First-principles data

Y3BiSb2 (space group P-3m1) by r²SCAN+rVV10 → imaginary dielectric function ε_2 (interband only) at 3 eV 11, imaginary dielectric function ε_2 (interband only) at 5 eV 9.7
LiFe5O8 (space group P4332) by r²SCAN+U → Fe–O nearest-neighbor distance 1.88 Å, Li–O nearest-neighbor distance 2.11 Å
PbNi(SO4)2 (space group C2/m) by r²SCAN+U → 3p-projected electron count per S site in the occupied bands 1.2, barycentre of the filled part of the S 3p band referenced to the valence band edge E_v -6.38 eV, 2p-projected electron count per O site in the occupied bands 4.9, barycentre of the filled part of the O 2p band referenced to the valence band edge E_v -3.17 eV
Mg7Cu2Ga2 (space group C2/m) by DFT-r2SCAN → Ga quadrupolar coupling magnitude 7.59 MHz, highest-frequency Ga NQR line 4.26 MHz